DFT results

We ran DFT (PBEsol) on AlTi4W3 (No. 47) and found that its density of states within about 0.2 eV of the Fermi level is 1.052 states/eV per atom, its shear modulus (Hill average) is 61.86 GPa, its Young's modulus (Hill average) is 166.3 GPa, its Poisson's ratio (Hill average) is 0.344, its longitudinal speed of sound in a polycrystal is 5.043 km/s and its transverse speed of sound in a polycrystal is 2.457 km/s. When In2Pt3Sr (No. 191) (constrained to the SrPt3Al2 lattice) is calculated with mBEEF (remark: doubtful), the density of states within about 0.2 eV of the Fermi level is 0.270 states/eV per atom. We ran vdW-DF2 on CoNiGeSi3 (R3m) (-0.8% uniaxial strain along [0001]) and found that its density of states within about 0.2 eV of the Fermi level is 0.278 states/eV per atom, its energy relative to the unstrained cell is 0.373 meV/atom and its uniaxial stress, positive in tension is -1.069 GPa. We ran DFT-LDA on NiP (nickel monophosphide) (No. 63) (constrained to the MoP lattice) and found that its density of states within about 0.2 eV of the Fermi level is 0.519 states/eV per atom and its mean Fermi velocity is 4.967 10⁵ m/s.